Computed values

We ran r2SCAN+rVV10 on a 2-atom Pd cluster on bare NiSi(010), in the setting Pnma, whose b is the shortest axis (lowest-energy configuration found, surface reaction allowed) (remark: may include a change of the surface itself; it reacts with the surface, and a lower structure may well be missing; the thin slab distorts; the surface is metastable, as it has a lower form) and found that its shortest Pd-Pd internuclear distance in the cluster is 2.97 Å, its nearest-neighbor distance to a surface Si atom is 2.34 Å, its Q_Bader of the cluster is -1.06 e, its cluster net spin magnetic moment from Hirshfeld analysis is 0.0 Bohr magnetons and its cluster–support adhesion energy, E_adh (gas-phase cluster fixed in the adsorbed geometry as reference, positive for binding) is 9.77 eV. We ran r2SCAN+rVV10 on a supported Pd_6 cluster on hydroxylated α-Al2O3(0001) at a bridging-OH density of 15.3 nm⁻² (minimum-energy surface-parallel geometry) (remark: may include a change of the surface itself; the flat form may be barely stable, or a saddle; the flat form isn't level) and found that its shortest Pd-Pd internuclear distance in the cluster is 2.51 Å, its nearest-neighbor distance to a surface H atom is 2.15 Å, its Q_Bader of the cluster is -0.04 e, its cluster net spin magnetic moment from Hirshfeld analysis is 3.9 Bohr magnetons and its cluster–support adhesion energy, E_adh (gas-phase cluster fixed in the adsorbed geometry as reference, positive for binding) is 2.74 eV. When monolayer MoS2 with an adsorbed Pd_3 cluster (minimum-energy piled-up or vertical arrangement) is calculated with r2SCAN+rVV10, the shortest Pd-Pd internuclear distance in the cluster is 2.51 Å, the nearest-neighbor distance to a surface S atom is 2.30 Å, the Q_Bader of the cluster is 0.25 e, the cluster net spin magnetic moment from Hirshfeld analysis is 1.7 Bohr magnetons and the cluster–support adhesion energy, E_adh (gas-phase cluster fixed in the adsorbed geometry as reference, positive for binding) is 2.89 eV. We ran r2SCAN+rVV10 on a 6-atom palladium nucleus on the clean AlN(10-10) surface (minimum-energy surface-parallel geometry) and found that its shortest Pd-Pd internuclear distance in the cluster is 2.55 Å, its nearest-neighbor distance to a surface N atom is 2.01 Å, its Q_Bader of the cluster is -1.43 e, its cluster net spin magnetic moment from Hirshfeld analysis is 0.0 Bohr magnetons and its cluster–support adhesion energy, E_adh (gas-phase cluster fixed in the adsorbed geometry as reference, positive for binding) is 11.60 eV. When 4-atom Pd cluster on the TiN(111) surface terminated with a monolayer of NH substituting for the next N layer (minimum-energy piled-up or vertical arrangement) is calculated with r2SCAN+rVV10 (remark: an idealized termination), the shortest Pd-Pd internuclear distance in the cluster is 2.51 Å, the nearest-neighbor distance to a surface H atom is 2.14 Å, the Q_Bader of the cluster is 0.00 e, the cluster net spin magnetic moment from Hirshfeld analysis is 1.7 Bohr magnetons and the cluster–support adhesion energy, E_adh (gas-phase cluster fixed in the adsorbed geometry as reference, positive for binding) is 2.18 eV. We ran r2SCAN+rVV10 on a 5-atom Pd cluster on bare monoclinic HfO2(-111) (lowest heaped or upright form) and found that its shortest Pd-Pd internuclear distance in the cluster is 2.52 Å, its nearest-neighbor distance to a surface O atom is 2.10 Å, its Q_Bader of the cluster is -0.03 e, its cluster net spin magnetic moment from Hirshfeld analysis is 1.9 Bohr magnetons and its cluster–support adhesion energy, E_adh (gas-phase cluster fixed in the adsorbed geometry as reference, positive for binding) is 5.60 eV. When Pd ad-cluster of 4 atoms on Cu(111) (minimum-energy piled-up or vertical arrangement) is calculated with r2SCAN+rVV10, the shortest Pd-Pd internuclear distance in the cluster is 2.61 Å, the nearest-neighbor distance to a surface Cu atom is 2.46 Å, the Q_Bader of the cluster is -0.50 e, the cluster net spin magnetic moment from Hirshfeld analysis is 0.0 Bohr magnetons and the cluster–support adhesion energy, E_adh (gas-phase cluster fixed in the adsorbed geometry as reference, positive for binding) is 6.80 eV. We ran r2SCAN+rVV10 on Pd_4 on Ru(0001)-(2×2)-O (0.25 ML, hcp sites) (minimum-energy piled-up or vertical arrangement) (remark: the slab's magnetism may be an artefact) and found that its shortest Pd-Pd internuclear distance in the cluster is 2.59 Å, its nearest-neighbor distance to a surface Ru atom is 2.61 Å, its Q_Bader of the cluster is -0.14 e, its cluster net spin magnetic moment from Hirshfeld analysis is 0.0 Bohr magnetons and its cluster–support adhesion energy, E_adh (gas-phase cluster fixed in the adsorbed geometry as reference, positive for binding) is 7.08 eV. We ran r2SCAN+rVV10 on a 5-atom Pd cluster on Mo(110) (lowest flat-lying form) and found that its shortest Pd-Pd internuclear distance in the cluster is 2.75 Å, its nearest-neighbor distance to a surface Mo atom is 2.54 Å, its Q_Bader of the cluster is -2.58 e, its cluster net spin magnetic moment from Hirshfeld analysis is 0.0 Bohr magnetons and its cluster–support adhesion energy, E_adh (gas-phase cluster fixed in the adsorbed geometry as reference, positive for binding) is 20.27 eV. When a 5-atom Pd cluster on bare β-Mo2N(001) (lowest heaped or upright form) is calculated with DFT-PBEsol, the shortest Pd-Pd internuclear distance in the cluster is 2.53 Å, the nearest-neighbor distance to a surface N atom is 2.02 Å, the Q_Bader of the cluster is -1.21 e, the cluster net spin magnetic moment from Hirshfeld analysis is 0.0 Bohr magnetons and the cluster–support adhesion energy, E_adh (gas-phase cluster fixed in the adsorbed geometry as reference, positive for binding) is 10.94 eV. When an Pd_4 cluster adsorbed on the α-cristobalite SiO2(101) surface at a coverage of 4.9 single silanols/nm² (minimum-energy surface-parallel geometry) is calculated with r2SCAN+rVV10 (remark: the flat form isn't level), the shortest Pd-Pd internuclear distance in the cluster is 2.52 Å, the nearest-neighbor distance to a surface O atom is 2.16 Å, the Q_Bader of the cluster is 0.08 e, the cluster net spin magnetic moment from Hirshfeld analysis is 1.9 Bohr magnetons and the cluster–support adhesion energy, E_adh (gas-phase cluster fixed in the adsorbed geometry as reference, positive for binding) is 2.03 eV. When Pd ad-cluster of 6 atoms on W(110) (minimum-energy piled-up or vertical arrangement) is calculated with r2SCAN+rVV10, the shortest Pd-Pd internuclear distance in the cluster is 2.59 Å, the nearest-neighbor distance to a surface W atom is 2.50 Å, the Q_Bader of the cluster is -2.47 e, the cluster net spin magnetic moment from Hirshfeld analysis is 0.0 Bohr magnetons and the cluster–support adhesion energy, E_adh (gas-phase cluster fixed in the adsorbed geometry as reference, positive for binding) is 18.76 eV.